{"formula": "orthorhombic KCu2F5", "sg": "Imma", "xc": "r²SCAN+U", "nearest neighbours (Cu–F) [Å]": 1.87, "nearest neighbours (K–F) [Å]": 2.71}
{"formula": "Sr4CaMg2", "sg": "R-3m", "xc": "r2SCAN meta-GGA", "nearest neighbours (Sr–Mg) [Å]": 3.58, "nearest neighbours (Sr–Ca) [Å]": 3.84}
{"formula": "orthorhombic ScTi5Rh6", "sg": "Cmmm", "xc": "r2SCAN meta-GGA", "nearest neighbours (Ti–Rh) [Å]": 2.61, "nearest neighbours (Sc–Rh) [Å]": 2.77}
{"formula": "tetragonal YbCmV2O8", "sg": "I-4m2", "xc": "r2SCAN meta-GGA", "nearest neighbours (V–O) [Å]": 1.71, "nearest neighbours (Yb–O) [Å]": 2.30, "nearest neighbours (Cm–O) [Å]": 2.34}
{"formula": "orthorhombic SrLaPd10", "sg": "Pmmm", "xc": "r2SCAN meta-GGA", "nearest neighbours (Pd–Pd) [Å]": 2.67, "nearest neighbours (La–Pd) [Å]": 3.05, "nearest neighbours (Sr–Pd) [Å]": 3.13}
{"formula": "tetragonal TiMoCu", "sg": "P4/nmm", "xc": "r2SCAN meta-GGA", "nearest neighbours (Cu–Cu) [Å]": 2.55, "nearest neighbours (Ti–Cu) [Å]": 2.63, "nearest neighbours (Mo–Mo) [Å]": 2.69}
{"formula": "Y2V3O9", "sg": "P21", "xc": "r²SCAN+U", "nearest neighbours (V–O) [Å]": 1.73, "nearest neighbours (Y–O) [Å]": 2.21}
{"formula": "MgZrCoRh", "sg": "F-43m", "xc": "r2SCAN meta-GGA", "nearest neighbours (Mg–Co) [Å]": 2.73, "nearest neighbours (Mg–Rh) [Å]": 2.73, "nearest neighbours (Zr–Co) [Å]": 2.73}